RPBE//rev-vdW-DF2 predicts that Al(CH$_{3}$CH(CH$_{2}$)CH$_{3}$)2Cl* on RhAl(110) with mixed Al/Rh termination (remark: the same calculation in rev-vdW-DF2 missed its lab check; an adsorbate has partly split) has a surface binding energy of the adsorbate, E$_{b}$ (negative if bound) of -0.15 eV and a formation energy referenced to solid Al and gas-phase CH$_{4}$, HCl and H$_{2}$ of 5.10 eV.

LAK on r2SCAN geometries gives an O atom (neighbours Ga at 1.91 Å (which has 5 O), Ga at 1.93 Å (5 O), In at 2.13 Å (5 O); 3.03 Å from the defect) at an O vacancy (charge 0; the missing O was bonded to 1 In and 2 Ga; nearest metals Ga at 2.0 Å, In at 2.0 Å, Ga at 2.7 Å, Ga at 3.2 Å and In at 3.5 Å) in amorphous indium gallium oxide with an atomic In:Ga ratio of 3:1 (remark: such values missed their lab check; a learned potential made the glass) a ¹⁷O C_Q of 3.42 MHz and an electric field gradient asymmetry parameter of 0.70.

HSE06 on r2SCAN geometries gives Ge (Fd-3m) with C on 1.56% of the Ge sites (6.8×10²⁰ cm⁻³) (periodic array of neutral dopants, at the undoped r2SCAN lattice, no spin-orbit coupling, conduction band edge taken at L) (remark: not checked against measurements; the band edge that is followed isn't the host's outermost in this method) a theoretical E$_{C}$ − E$_{V}$ of the undoped host of 0.734 eV.

HSE06 ΔSCF on r2SCAN+rVV10 geometries gives a C atom (bonded to 3 H and C; 0.7 Å above the adsorbate-free surface's top heavy atom) of intact adsorbed AlEt3 on InGaZnO$_{4}$ (amorphous, bare surface) (at a coverage of 0.86/nm²) (remark: its lab check passed, but had no case like this; one small patch, and a learned potential made the glass; at best metastable, as a reacted form is lower) a C 1s core ionization energy (relative to the vacuum level of the surface with no adsorbate, calibrated using one experimental peak) of 291.08 eV.

TASK on r2SCAN+rVV10 geometries predicts that 2H-WSe2 (P63/mmc) with Ta on 4.17% of the W sites (6.7×10²⁰ cm⁻³) (bulk layered crystal, periodic array of neutral dopants, at the undoped r2SCAN+rVV10 lattice, no spin-orbit coupling) (remark: the same calculation in HSE06 missed its lab check) has a theoretical doping-induced change in the separation of the host-like conduction and valence band edges of -0.047 eV.

r2SCAN-D4//rev-vdW-DF2 gives solid Ga(dmae)2Cl (molecular crystal, space group Pna21, 4 formula units per primitive cell, an ordered model of a disordered crystal) (remark: the same calculation in rev-vdW-DF2 missed its lab check on differences between like compounds) a static sublimation energy without vibrational contributions of 101.7 kJ/mol, a sublimation enthalpy ΔH$_{sub}$ at 298 K of 96.1 kJ/mol and a D4 dispersion correction to the static sublimation energy of 57.5 kJ/mol.

B2GP-PLYP-D3(BJ)//ωB97X-D3(BJ) predicts that gaseous CuCl(PMe3) (name: chloro(trimethylphosphine)copper) (remark: not checked against measurements; the ion is at best metastable) has an anion vertical detachment energy of 0.29 eV.

r²SCAN predicts that a Ga atom (bonded to 4 O; to 5 O without the defect; 3.86 Å from the defect) at interstitial H (charge +1; as a hydroxyl; nearest metals Ga at 2.6 Å, In at 2.6 Å, In at 2.6 Å, In at 3.0 Å and Zn at 3.2 Å) in non-crystalline In–Ga–Zn oxide with [In]:[Ga]:[Zn] = 3:1:1 (remark: not checked against measurements; a learned potential made the glass; without the cell's charged background, about 0.2 eV higher per unit of positive charge; with the core hole its sign may differ) has an initial-state Ga 1s core-level shift (CLS) from the mean Ga binding energy in the defect-free film of 0.23 eV and an initial-state Ga 1s core-level binding energy shift relative to the same atom in the defect-free structure of 0.12 eV.

harmonic transition-state theory on r2SCAN+rVV10//rev-vdW-DF2 predicts that N$_{2}$H$_{4}$* → NH$_{2}$NH* + H* on Ir(111) precovered with 13.6 F/nm² (supercell area of 1.03 nm²) (remark: the same calculation in rev-vdW-DF2 missed its lab check on clean surfaces' barriers; any barrier to entering the layer is left out) has a log10 of the unblocked reaction probability per gas-surface encounter at 300 °C (no blocking by the layer) of 0.0.

ωB97M-V/SMD//B3LYP-D4 predicts that the aqueous cleavage of the Si-O bond of Si(CH3)(OH)2-OSiH3 (a cluster model of a low-k organosilicate) by water (helped by H2PO4⁻) (explicit solvation by 3 further H2O, 1 mol dm⁻³ etchant, by an associative mechanism) (remark: this method missed its lab check; the change with temperature is unreliable) has a maximum Gibbs energy rise from the reactants or any minimum to a later transition state at 80 °C of 92.7 kJ/mol, a log10 k (Eyring, per bond, k in s⁻¹, 80 °C, 1 M etchant) of -0.8, a maximum Gibbs energy rise from the reactants or any minimum to a later transition state at 160 °C of 108.7 kJ/mol and a log10 k (Eyring, per bond, k in s⁻¹, 160 °C, 1 M etchant) of -0.1.

r2SCAN on HSE06 geometries gives a silicon vacancy defect in zircon (ZrSiO$_{4}$) (charge -1, spin 1/2, about C1 symmetry, nucleus: Zr with 8 O at 1.95 to 2.37 Å, 4.3 Å from the atom with the most spin) (remark: the state is in doubt; the isotropic part is numerically unsure by about 3 MHz; the isotropic part lacks core polarization; in a test radical the isotropic part was over 25% off the all-electron value) a ⁹¹Zr isotropic hyperfine coupling constant of -4.16 MHz.

r2SCAN-D4//ωB97X-D3(BJ) predicts that gas-phase negative ion formation via e⁻ + NbF$_{2}$Cl$_{3}$ → NbF$_{2}$Cl$_{2}$ + Cl⁻ (remark: not checked against measurements) has a 0 K thermochemical limit for the reaction of -0.07 eV.

PW6B95-D3(BJ)//ωB97X-D3(BJ) predicts that the reactant complex of the gas-phase reaction HfCpCl3 + SiH(NH2)3 → HfHCl3 + Si(NH2)3(cyclo[CHCHCHCHCH]) (singlet; second reactant: a molecular model of a hydride on nitride; surface modeled: silicon nitride) (remark: not checked against measurements) has a H$_{rel}$ (298 K, separated reactants as zero) of -75.7 kJ/mol.

r2SCAN+rVV10 predicts that a single cobalt atom on the TiN(111) surface capped by a full NH monolayer at the lattice sites of the next nitrogen layer (prior to any reaction with the substrate) (remark: this method missed its lab check; an idealized termination) has an adsorption energy relative to the isolated gas-phase atom (positive = exothermic) of 3.03 eV.

B2GP-PLYP-D3(BJ)//ωB97X-D3(BJ) predicts that the gas-phase ion-pair formation e⁻ + Rh(MeCp)(cod) → Rh(MeCp)⁻ + cod⁺ + e⁻ (cod: 1,5-cyclooctadiene) (remark: not checked against measurements; the double hybrid and the other functionals disagree) has a 0 K thermochemical limit for the reaction of 12.19 eV.

harmonic transition-state theory on optB88-vdW//rev-vdW-DF2 gives decomposition of adsorbed CCHCHCO to adsorbed CHCHC and adsorbed CO on the Rh(111) surface (remark: the same calculation in rev-vdW-DF2 missed its lab check on barriers) a log10 k$_{f}$(200 °C) in s⁻¹ of 4.9, a log10 k$_{f}$(300 °C) in s⁻¹ of 6.5, a log10 k$_{f}$(400 °C) in s⁻¹ of 7.6 and a 300 °C reverse rate constant per site at unit coverages, log10(k/s⁻¹) of 1.5.

HSE06 + Boltzmann transport with a constant mean free path gives rhombohedral SnNaS$_{2}$ [R$\bar{3}$m] (cell and coordinates from the r²SCAN meta-GGA) (remark: the same calculation in r2SCAN missed its lab check; the lattice has imaginary phonons at 295 K in one or more functionals; a component's sign depends on the scattering that is assumed; so anisotropic that a polycrystal's value can lie far from the mean) an ordinary R$_{H}$ at 295 K (H ∥ a, low-field limit, negative if electron-like) of 0.664 ×10⁻¹⁰ m³/C, a weak-field ordinary Hall constant at 295 K for a c-axis field (positive if hole-like) of -3.70 ×10⁻¹⁰ m³/C and an ordinary R$_{H}$ at 295 K (low-field limit, directional average, negative if electron-like) of -0.790 ×10⁻¹⁰ m³/C.

ωB97X-D3(BJ) predicts that gaseous BiMe (name: methylbismuth) has a bismuth–carbon distance of 2.243 angstrom.

HSE06 ΔSCF predicts that an Al atom (bonded to 4 O at 1.74 to 1.79 Å; 4.3 Å into the amorphous Al2O3 from the interface) in a stack of Al$_{2}$O$_{3}$ on arsenic-terminated (001) GaAs (remark: atoms' shifts narrowly missed their lab check; one small model of the interface; the frozen core made Al's shifts 12% off in test molecules) has an Al 2p core-electron binding energy shift (ΔCEBE), with the a-Al$_{2}$O$_{3}$ interior average set to zero of -0.63 eV.

GGA-PBEsol gives a random distribution of B on the Si sublattice of cubic NiSi$_{2}$ [Fm$\bar{3}$m] (12.1 defects per 100 lattice sites, i.e. 18% of the Si sublattice) a typical nearest-neighbour B–B separation of 3.04 angstrom, a typical separation of B from its nearest Ni neighbour of 2.15 angstrom, a typical separation of B from its nearest Si neighbour of 2.39 angstrom, a typical nearest-neighbour Ni–Ni separation of 3.53 angstrom, a typical separation of Ni from its nearest Si neighbour of 2.25 angstrom and a typical nearest-neighbour Si–Si separation of 2.58 angstrom.

r²SCAN predicts that random fcc Cu$_{0.917}$In$_{0.083}$ alloy sheared on (111) by half of 1/6[11$\bar{2}$] (neglecting segregation) (remark: not checked against measurements) has a GSFE of 128 mJ/m².

B3LYP-D4/C-PCM predicts that the first intermediate in the aqueous cleavage of the Si-O bond of Si(OH)2F-OSi(OH)3 (a cluster model of SiO2) by H3PO4 with H3O⁺ (3 further explicit waters, etchant at 1 mol/L, its parts already together, associative path; at this point: adduct) has a d(Si–O) for the bond to the leaving group of 1.658 angstrom.

optB88-vdW//rev-vdW-DF2 gives the ZnO adsorbate on Mo(110) (remark: the same calculation in rev-vdW-DF2 missed its lab check; some starts fell apart, so it may be short-lived) an E$_{f}$ [reference phases: Zn(s), H$_{2}$O(g), H$_{2}$(g)] of -0.92 eV.

RPBE//r2SCAN+rVV10 gives the reaction Ga(hfac)3* → Ga vacancy + Ga(hfac)3(g) at a top Ga atom (originally bonded to 5 F) on GaF$_{3}$(01$\bar{1}$2) at its fivefold site (2.01 nm² supercell) (remark: not checked against measurements; a state may be metastable; crowded by its periodic images) a desorption energy (E$_{des}$) of the etch product of -2.50 eV.

PBEsol on r2SCAN+rVV10 geometries predicts that a free-standing Hf$_{0.5}$Zr$_{0.5}$O$_{2}$ slab (parent phase: polar orthorhombic Pca21, orientation: (001), cation layers: 2) (polar axis ∥ c, alternating Hf/Zr planes, 2 × (O → 2 F) per face per 26 Å², +/− faces from as-cut P) (remark: not checked against measurements; the film left that phase as it relaxed, and what it became depends on the search; rough, as the bare film leaves this phase) has a ΔE$_{rxn}$ per O exchanged for 2 F (clean-slab reference, HF consumed, H$_{2}$O formed, negative if favored) of -2.198 eV.

r²SCAN gives substitutional mercury on the hafnium site in baddeleyite-type HfO$_{2}$ (total magnetization (μB): 1 for q = -3, 0 for q = -4, metastable minimum for q = -4) (remark: one charge is never the lowest (negative U); one vibration describes it poorly; the host also self-traps holes; such values missed their lab check) a luminescence band width at 0 K for capture of a hole by the defect with charge -4 of 0.43 eV.

ωB97X-D3(BJ) gives gaseous IrOBr3 (name: tribromooxoiridium) a zero point energy (ZPE) of 0.159 eV, a harmonic wavenumber of the lowest-frequency vibration of 54 1/cm and a maximum harmonic vibrational wavenumber of 1036 1/cm.

CCSD(T)//ωB97X-D3(BJ) predicts that the gas-phase dissociation Ni(CO)2(NH3) → Ni(CO)(NH3) + CO (remark: not checked against measurements) has an energy required to break the bond at T = 0 K of 1.11 eV.

ωB97X-D3(BJ) gives the product complex of the gas-phase ligand exchange Rh(hfac)(CO)2 + AlH3 → RhH(CO)2 + AlH2(hfac) (singlet; hfac: hexafluoroacetylacetonate) an entropy difference ΔS vs. free reactants (298 K, 1 bar) of -152.2 J/(mol K), a length of the additional Rh-Al bond between the two reactants of 2.39 angstrom, a Rh–Al Mayer BO (additional inter-reactant bond) of 0.65, a length of the additional Rh-H bond between the two reactants of 1.64 angstrom, a Rh–H Mayer BO (additional inter-reactant bond) of 0.61 and a total Hirshfeld charge of the reactant 1 fragment of -0.01 e.

r2SCAN+rVV10 gives the reaction Si-O + H2O → Si-OH + H-O of one molecule with one Si-O bond in Si$_{32}$C$_{16}$O$_{48}$H$_{32}$ model of organosilicate glass (SiCOH) in which one bridge in four is CH$_{2}$ (site selected as typical, Si–O distance 1.64 Å, first shell of 2 O and 2 C for the attacked Si and 2 Si for the leaving O, Si–O–Si = 131°) (remark: the glass is a bond-switching model) a ZPE correction to the energy of the unreacted molecule next to the bond (relative to the free gas and bare glass) of 0.10 eV and a ZPE correction to the reaction energy (from the gas-phase molecule and pristine glass) of 0.09 eV.

r2SCAN + Landauer transport predicts that the C54-TiSi$_{2}$ grain boundary (asymmetric, (3 $\bar{1}$ $\bar{4}$)/($\bar{1}$ $\bar{5}$ 4), 105° misorientation) (a < b < c setting) (remark: this method missed its lab check on pure metals' clean boundaries) has a specific resistance of 2.43 fΩ m², a mean probability of electron backscattering into the (3 $\bar{1}$ $\bar{4}$) grain for incidence from that grain of 60.6 %, a mean probability of electron backscattering into the ($\bar{1}$ $\bar{5}$ 4) grain for incidence from that grain of 60.0 % and a conductance per area from the Landauer formula of 0.2485 ×10¹⁵ S/m².

r2SCAN + dilute-defect thermodynamics with r2SCAN vibrations gives an aluminum antisite on the gold site in monoclinic AlAu [P2$_{1}$/m] (2-fold Wyckoff position on a mirror plane (site symmetry m), lowest form of this kind found, cell angle β of 92°) (remark: not checked against measurements) a lg c$_{d}$ at thermal equilibrium, 400 °C, stoichiometric material, c$_{d}$ per lattice site of -6.6, a log10 of the equilibrium defect site fraction (per lattice site) at 400 °C, 0.2 at.% Al excess of -3.0 and a log10 of the equilibrium defect site fraction (per lattice site) at 400 °C, 0.2 at.% Au excess of -11.4.